First-principles data

| formula | space group | case | functional | result |
|---|---|---|---|---|
| (110) Heusler Co2MnGa surface | Fm-3m | 8.0 Å film | DFT-PBEsol | density of states within about 0.2 eV of the Fermi energy 0.997 states/eV per atom; electron spin polarization in an energy window around EF 10.58 %; maximum site-projected spin moment 3.017 Bohr magnetons |
| (110) Fe2CoNi surface | P4/mmm | 6.8 Å film | DFT-PBEsol | density of states within about 0.2 eV of the Fermi energy 1.242 states/eV per atom; electron spin polarization in an energy window around EF -28.77 %; maximum site-projected spin moment 2.736 Bohr magnetons |
| (110) B19 TiPd surface | Pmma | 9.6 Å film | DFT-PBE | density of states within about 0.2 eV of the Fermi energy 1.218 states/eV per atom |
| TaSi2 | I4/mmm | (001) surface, 4.1 Å film | revPBE | density of states within about 0.2 eV of the Fermi energy 0.744 states/eV per atom |
| (010) Ti2NbN3 surface | Immm | 8.6 Å film | DFT-PBE | density of states within about 0.2 eV of the Fermi energy 0.530 states/eV per atom |
| (111) CaF2-type PtAl2 surface | - | 3.4 Å film | DFT-PBEsol | density of states within about 0.2 eV of the Fermi energy 0.548 states/eV per atom |
| MnP-type NiSi | Pnma | (001) surface, 11.0 Å film | DFT-r2SCAN | density of states within about 0.2 eV of the Fermi energy 0.355 states/eV per atom |
| WMo | Cmme | (010) surface, 4.4 Å film | DFT-PBEsol | density of states within about 0.2 eV of the Fermi energy 0.976 states/eV per atom |
| Fe2AsCl | P4mm | two-dimensional structure, 2 layers | rev-vdW-DF2 | density of states within about 0.2 eV of the Fermi energy 0.506 states/eV per atom; electron spin polarization in an energy window around EF 31.80 %; maximum site-projected spin moment 2.311 Bohr magnetons |
| (110) CoCuAl surface | I4mm | 4.0 Å film | DFT-r2SCAN | density of states within about 0.2 eV of the Fermi energy 0.672 states/eV per atom; electron spin polarization in an energy window around EF -29.60 %; maximum site-projected spin moment 1.583 Bohr magnetons |
| (11-20) ZrNbN2 surface | P-6m2 | 7.7 Å film | DFT-PBE | density of states within about 0.2 eV of the Fermi energy 0.660 states/eV per atom |
| 1T-TiSe2 | P-3m1 | - | r²SCAN+rVV10 | density of states within about 0.2 eV of the Fermi energy 0.217 states/eV per atom; Fermi-surface average of vF 3.630 10⁵ m/s |